* Hf3Mn2Si3 (Cmcm): DFT (r2SCAN) log moment slope with log volume 1.88, hydrostatic bulk modulus 135 GPa
* A15 SnZr3: DFT (r2SCAN) log moment slope with log volume 1.21, hydrostatic bulk modulus 105 GPa
* BaMo2P3O12 (R-3c): r2SCAN+U log moment slope with log volume 0.24, hydrostatic bulk modulus 123 GPa
* ZrVGe (zirconium vanadium germanide) (P4/nmm): DFT (r2SCAN) log moment slope with log volume 7.27, hydrostatic bulk modulus 136 GPa
* TbMgCo4 intermetallic (F-43m): DFT (r2SCAN) (remark: 4f moments left out) log moment slope with log volume 0.90, hydrostatic bulk modulus 121 GPa
* FeNbSe2 (P21/c): r2SCAN+rVV10 log moment slope with log volume 0.41, hydrostatic bulk modulus 33.5 GPa
* Sc2Sb (scandium antimonide) (I4/mmm): DFT (r2SCAN) log moment slope with log volume 4.17, hydrostatic bulk modulus 67.5 GPa
* VSe5 (Cmcm): r2SCAN+rVV10 log moment slope with log volume 0.56, hydrostatic bulk modulus 25.8 GPa